Task: estimate the r2SCAN with half a core hole result for an O atom (neighbours Ga at 1.85 Å (which has 4 O), Zn at 1.91 Å (4 O), Zn at 1.97 Å (4 O)) in a-InGaZnO4 cooled at a rate of 270 × 10¹² K/s (quenched sample no. 1, free of defects, convolved with a 1 eV broadening function, energies calibrated on the observed peak of ZnO) (remark: not checked against measurements; a learned potential made the glass).
Answer: peak cross-section of the O K-edge absorption (1st of 2 peaks) 1.10 Mb and peak cross-section of the O K-edge absorption (2nd of 2 peaks) 0.73 Mb